Compound; Symmetry; System; Method; Remark; Result; measured
AuCrTe2; R-3m; (10-10) surface, 10.3 Å film; r2SCAN; -; "mean distance to the closest neighbouring atom 2.611 Å; slab thickness d between the centres of the outermost atoms 9.621 Å; minimum interatomic distance 2.561 Å"; -
K4Cu2AsSb; Amm2, #38; -; r2SCAN; -; calculated VBM–CBM gap 1.30 eV; -
Hf5Te4; I4/m; (110) surface, 22.5 Å film; r²SCAN+rVV10; -; work function Φ 3.54 eV; -
AuHS; Aem2, #39; 2D sheet, 2 monolayers; r²SCAN+D3(BJ); -; conduction band minimum below the vacuum level 2.78 eV; -
TaNbSi2P2; P4mm, #99; neutral tantalum vacancy, 24-atom supercell, elemental reference states; SCAN; doubtful: it includes the strain energy of another functional's geometry; defect formation enthalpy ΔH_f 4.26 eV; -
CdSnSe2; P-1, #2; neutral tin vacancy (site 2 of 2), 24-atom supercell, elemental reference states; PBEsol; -; defect formation enthalpy ΔH_f 0.74 eV; -
GdPd2Ge2; Fmmm, #69; -; SevenNet-0 (machine-learned potential); -; V/N 18.9 Å^3/atom; -
SrMgAu2Ge2; C2/m, #12; -; r2SCAN; -; "lattice parameter along the a axis 7.700 Å; unit-cell edge length b 4.447 Å; c lattice constant 7.423 Å"; -
Pt4Cu5; I4/mmm; (100) surface, 3.9 Å film; r2SCAN; -; "mean distance to the closest neighbouring atom 2.507 Å; slab thickness d between the centres of the outermost atoms 2.644 Å; minimum interatomic distance 2.407 Å"; -
Rh2Pt; P-3m1; neutral Pt vacancy, 27-atom cell, Pt-rich; optB88-vdW; doubtful: it includes the strain energy of another functional's geometry; defect formation enthalpy ΔH_f 0.93 eV; -
Zn3SSeTe; Imm2, #44; iodine-for-selenium substitution, 1 out of 5; r2SCAN; -; substitution energy E_sub 2.16 eV; -
K5AuCl4; C2/m, #12; barium-for-potassium substitution (next to 6 Cl), 1 out of 25; r2SCAN; doubtful; "total spin magnetic moment of the cell 0.498 μ_B; maximum local spin moment 0.018 μ_B"; -
Hf2SnS4Se2; P3m1, #156; arsenic-for-sulfur substitution (site 4 of 4), 1 out of 16; LDA; doubtful: the moment doesn't fit the electron count, so bands are partly filled on this k-mesh; "total spin magnetic moment of the cell 0.718 μ_B; maximum local spin moment 0.122 μ_B"; -
LuTeH; P-6m2, #187; -; r2SCAN; doubtful; conduction-band effective mass 0.29 m_0; -
Sr2NiPoO6; C2/m, #12; sulfur-for-oxygen substitution (5-fold site), 1 out of 18; PBEsol; doubtful: it includes the strain energy of another functional's geometry; substitution energy E_sub 2.26 eV; -
Y6MoSb2 (10-10); P-62m, #189; 21.0 Å thin film; r2SCAN; -; "mean distance to the closest neighbouring atom 3.079 Å; slab thickness d between the centres of the outermost atoms 19.28 Å; minimum interatomic distance 2.909 Å"; -
Ca2Pt4SnSi3; P-4m2, #115; neutral calcium vacancy, 30-atom host supercell; r2SCAN; -; "mean outward displacement of first-shell atoms from the defect site -0.017 Å; maximum host-atom displacement Δr_max 0.092 Å"; -
HfTaGe (001); P4/nmm, #129; 14.8 Å thin film; optB88-vdW; doubtful: it includes the strain energy of another functional's geometry; γ_surf 2.32 J/m2; -
Cd2SSe; I-42d; (110) surface, 8.4 Å film; PBEsol; -; ionisation energy 5.85 eV; -
Cd2TaPd9; P4/mmm, #123; -; HSE06; -; calculated VBM–CBM gap 0.00 eV; -
Y6AlTe2 (10-10); P-62m, #189; 14.2 Å thin film; HISS; -; DOS near E_F (about ±0.2 eV) 0.700 states/eV per atom; -
FeCoNi6B4; Amm2; -; PBEsol; -; formation enthalpy -0.32 eV/atom; -
IrCoPtAl; P4mm; Ge substituting for Al, 12.5% Ge; r2SCAN; -; "DOS near E_F (about ±0.4 eV) 0.499 states/eV per atom; degree of spin polarisation around E_F -38.55 %; total spin magnetic moment of the cell 20.79 μ_B; maximum local spin moment 2.206 μ_B"; -
CuZnBi; F-43m, #216; -; HSE06; -; calculated VBM–CBM gap 0.00 eV; -
CdZnSnSe4; I-4, #82; niobium-for-tin substitution, 1 out of 5; HISS; doubtful; calculated largest energy gap near the Fermi level 1.306 eV; -
MgV2O4; R3m; -; r2SCAN; -; "lattice parameter along the a axis 5.880 Å; c lattice constant 14.75 Å"; -
Ba5Sr4Ca4; P-1; -; vdW-DF2; -; DOS near E_F (about ±0.4 eV) 1.227 states/eV per atom; -
Rh7Pd; Fm-3m, #225; lithium-for-palladium substitution, 1 out of 4; PBEsol; -; DOS near E_F (about ±0.4 eV) 1.422 states/eV per atom; -
Nb2MoSe2Te4; P3m1; Sb substituting for Te (site 3 of 4), 1 in 16; OFR2; doubtful: it includes the strain energy of another functional's geometry; substitution energy E_sub 0.96 eV; -
Fe13Ga3; Amm2, #38; zinc-for-gallium substitution (next to 12 Fe and 2 Ga), 1 out of 6; r²SCAN+rVV10; -; "DOS near E_F (about ±0.4 eV) 0.503 states/eV per atom; degree of spin polarisation around E_F -36.50 %; total spin magnetic moment of the cell 67.94 μ_B; maximum local spin moment 2.796 μ_B"; -
Pr2O2Te (praseodymium oxytelluride); I4/mmm, #139; -; HSEsol; -; maximum local spin moment 1.869 μ_B; -
ZrN; P-62m; -; LDA; -; calculated VBM–CBM gap 0.00 eV; ZrN (NaCl type, Fm-3m): band gap 0 eV (a metal, no gap)